Compound  System  Functional  Remark  Result
elementary step SiHOC(CH3)(CHC(CH3)(O))(ads) → acac(ads) + SiH(ads) on the Rh(100) surface  acac: acetylacetonate  optB88-vdW//rev-vdW-DF2  not checked against measurements  reaction energy with each species adsorbed separately -0.34 eV
cyclo[C(CH3)N(CH3)SiH2N(CH3)]* → cyclo[C(CH3)N(CH3)SiHN(CH3)]* + H* on the Ni/Si-terminated NiSi(010) surface (axes b < a < c)  -  rev-vdW-DF2  not checked against measurements  reaction energy with each species adsorbed separately -0.31 eV
hydroxylated hexagonal La2O3(0001), with 10.0 OH per nm²  reaction OH* + NH3 → NH2* + H2O (surface group's replacement), 1.20 nm² cell  ωB97M-V//r²SCAN+rVV10  not checked against measurements; the product isn't quite the equation's  reaction energy with both reactants and products at infinite separation 1.73 eV; reaction energy from separated reactants to adsorbed products, before desorption 0.92 eV; desorption energy E_des (gaseous product) 0.82 eV
transfer of CH2CHCH from adsorbed Ir(CH2CHCH) to the Ir(100) surface, leaving an Ir adatom  -  optB88-vdW//rev-vdW-DF2  this method puts whole depositions too far uphill  reaction energy with each species adsorbed separately -0.07 eV
amorphous SiO2 with 4.1 × 10¹⁴ OH groups/cm²  reaction O-H* + O-BF2* → (O)2BF* + HF (later ligand exchange; following O-H* + BF3 → O-BF2* + HF; the grafted B is bonded to one O and one OH of the surface), 1.45 nm² cell  HSE06-D3(BJ)//r²SCAN+rVV10 with a CCSD(T) cluster correction  not checked against measurements; one patch of a glass that a learned potential made  E(separated products) − E(initial state) 0.76 eV; energy of reaction to the adsorbed products, without desorption 0.49 eV; desorption energy of the gaseous byproduct 0.26 eV
CH3CCHCCH3(a) → CH3CCHCCH2(a) + H(a) on the Al-terminated (10-11) face of Ni2Al3  -  rev-vdW-DF2  not checked against measurements  reaction energy with each species adsorbed separately 0.05 eV
Ti(0001) + 0.8 Br nm⁻² (terrace)  etch step *TiBr + *Br → TiBr2(g) (the Ti is an adatom, and takes Br from the terrace), 1.19 nm² cell  rev-vdW-DF2//r²SCAN+rVV10  not checked against measurements; its electronic state is in doubt; other bonds change too; r2SCAN+rVV10's magnetism here may be an artefact; the open-shell product is less sure  energy change of reaction through to fully separated products 5.04 eV; desorption energy of the product molecule 4.97 eV; desorption energy of the gas-phase product from its most stable adsorbed configuration found 5.06 eV
reaction AlH(dmap)* → Al(dmap)* + H* on Al/Cu-terminated η2-CuAl(001) (axes b < c < a)  dmap: 1-dimethylamino-2-propoxide  optB88-vdW//rev-vdW-DF2  this method puts whole depositions too far uphill  reaction energy with each species adsorbed separately 0.26 eV
Al(acac)(CH3)2 → Al(acac)(CH3) + CH3, all adsorbed on Mo(111)  acac: acetylacetonate  optB88-vdW//rev-vdW-DF2  this method puts whole depositions too far uphill  reaction energy with each species adsorbed separately -0.32 eV
reaction Ru(CH2CHCHCH2)(PhEt)* + O* → Ru(PhEt)* + CH2CHCHCH2O* on Ru(10-11)  PhEt: ethylbenzene  RPBE//rev-vdW-DF2  this method puts whole depositions too far uphill; an adsorbate's ring lies on the surface, and has nearly left its metal  reaction energy with each species adsorbed separately 0.19 eV
bare Au(111)  etch step Cl2(g) → Cl (on 2 Au) + Cl (on 3 Au) (Cl2 breaking its Cl-Cl bond), 1.16 nm² cell  r²SCAN+rVV10  not checked against measurements  energy change from the separated reactants to the product -2.70 eV
β-phase Si3N4(0001) at coverages of 6.0 OH nm⁻² and 6.0 NH nm⁻²  reaction O-H* + WF6 → O-WF5* + HF (first ligand exchange), 1.50 nm² cell  RPBE//r²SCAN+rVV10  not checked against measurements  E_rxn (non-interacting reactants to non-interacting products) 0.40 eV; reaction energy at the best site found, after byproduct desorption and relative to the separated reactants 0.31 eV; reaction energy from isolated reactants to adsorbed products (before desorption) 0.86 eV; desorption energy of the gaseous byproduct -0.47 eV